{"compound": "otherwise H-covered Si(110)", "system": "reaction SiH3CH3(g) → SiH3* + CH3* (dissociative adsorption) at two bonded surface atoms (bare Si and bare Si), 1.25 nm² cell", "method": "transition-state theory on rev-vdW-DF2//r2SCAN+rVV10", "remark": "r2SCAN+rVV10 missed its lab check on barriers", "log10 of the rate of crossing the barrier in s⁻¹ (from the gas at 1 Torr, per free site, 400 °C)": -5.3, "log10 of the rate of crossing the barrier in s⁻¹ (from the gas at 1 Torr, per free site, 600 °C)": -3.7, "log10 of the rate of crossing the barrier in s⁻¹ (from the gas at 1 Torr, per free site, 800 °C)": -2.7, "log10 of the rate of crossing the barrier in s⁻¹ (from the gas at 1 Torr, per free site, 1000 °C)": -1.9, "log10 of the rate constant of crossing the barrier in s⁻¹ (from the adsorbed state, 400 °C)": 2.6, "log10 of the rate constant of crossing the barrier in s⁻¹ (from the adsorbed state, 600 °C)": 4.8}